Computed values

1. AgTiGe2 [P4/nmm, tetragonal]: HSE03 lowest q = 0 optical phonon frequency ν_opt (minus sign if imaginary) 48.71 1/cm
2. ZrHf2S4Se2 [P-3m1, trigonal]: SevenNet-0+D3(BJ) (machine-learned potential) lowest q = 0 optical phonon frequency ν_opt (minus sign if imaginary) 21.83 1/cm
3. SnGe3Te4 [Pmmm]: PET-OMAD-S (machine-learned potential) lowest q = 0 optical phonon frequency ν_opt (minus sign if imaginary) -67.86 1/cm
4. C4H10N2O4 [P212121, orthorhombic]: rVV10 lowest q = 0 optical phonon frequency ν_opt (minus sign if imaginary) 54.21 1/cm
5. PdCuBa4Si6 [Fmm2, orthorhombic]: r²SCAN lowest q = 0 optical phonon frequency ν_opt (minus sign if imaginary) 69.66 1/cm
6. Nb4Mn4Ni4Tl3Ga [P-43m]: r²SCAN (remark: not the ground state; doubtful) lowest q = 0 optical phonon frequency ν_opt (minus sign if imaginary) -72.51 1/cm
7. Ba3SrZn3Cl14 [P31m]: SevenNet-l3i5 (machine-learned potential) lowest q = 0 optical phonon frequency ν_opt (minus sign if imaginary) -26.51 1/cm
8. Al2CuRu [Imm2, orthorhombic]: MACE-MPA-0 (machine-learned potential) lowest q = 0 optical phonon frequency ν_opt (minus sign if imaginary) 131.4 1/cm